Simulation summary

Crystal	Symmetry	Functional	Result
Sr4CoFeO8	Cmmm	r2SCAN+U	site moments (Co) 2.80 μB; site moments (Fe) 3.04 μB
Cr4GaGeC2	No. 187	r2SCAN	site moments (Ga) 0.09 μB; site moments (Ge) -0.09 μB
C36H34N2NiO6	No. 2	r2SCAN+rVV10	site moments (Ni) 1.64 μB
CaFeV(P2O7)2	No. 1	r2SCAN+U	site moments (Fe) 4.06 μB; site moments (V) -1.51 μB
Na3MoCl6	No. 163	r2SCAN+U+rVV10	site moments (Mo) 2.17 μB
TiVFe4	No. 216	r2SCAN	site moments (Ti) -0.97 μB; site moments (V) -2.16 μB; site moments (Fe) 2.42 μB
RuZn3	No. 139	r2SCAN	site moments (Ru) 0.50 μB
ScMg2Co	No. 99	r2SCAN	site moments (Sc) -0.27 μB; site moments (Co) 1.32 μB